Simulation summary

compound	symmetry	case	functional	calculated band gap [eV]
Ni₈W	I4/mmm, tetragonal	-	DFT (PBEsol)	0.00
UCuGe	P-6m2	(11-20) surface, 8.2 Å film	DFT (LDA)	0.00
CoPd2Ge8	P-1	-	hybrid DFT (HSE06)	0.00
MgNY₃	-	film with its surfaces parallel to the (10-10) planes, roughly 8 Å in thickness, a {211} face of the cubic parent, outermost yttrium substituted with scandium	hybrid DFT (HSE06)	0.00
Ag₃Au₂La₄ (10-10)	P-3m1, trigonal	film 8.8 angstroms in thickness	hybrid DFT (HSE06)	0.00
AuNb₂V (110)	P4/mmm, tetragonal	film 9.1 angstroms in thickness	r²SCAN+SOC	0.00
BiSn₄Te₅ (110)	I4/m, tetragonal	film 21.1 angstroms in thickness	hybrid DFT (HSE06)	0.00
Cl₃I₂In₅ (100)	C2/m, monoclinic	film 6.3 angstroms in thickness	GW (G0W0 from PBEsol)	3.68